Calculated properties

AuScO2 (space group R-3m, No. 166) by GGA-PBEsol → elastic-constant Debye temperature T_D 319.8 K
Pt3CoGe4 (space group Pm, No. 6) by GGA-PBEsol → elastic-constant Debye temperature T_D 313.9 K
HgZn5S4Te2 (space group R3, No. 146) by GGA-PBEsol → elastic-constant Debye temperature T_D 257.5 K
Mo4N3 (space group C2/m, No. 12) by GGA-PBEsol → elastic-constant Debye temperature T_D 612.8 K
Cs2NaVI6 (space group P-3m1, No. 164) by GGA-PBEsol → elastic-constant Debye temperature T_D 94.41 K
Cu4Al3 (space group C2/m, No. 12) by PET-MAD-S 1.6 (machine-learned potential) (remark: doubtful: it relaxed to a cell whose proportions differ from the given one's by over 8%) → elastic-constant Debye temperature T_D 347.5 K
ScB4N5 (space group I-4, No. 82) by GGA-PBEsol → elastic-constant Debye temperature T_D 1086 K
In5GaAs2Sb4 (space group Cm, No. 8) by PET-OMat-S (machine-learned potential) → elastic-constant Debye temperature T_D 208.7 K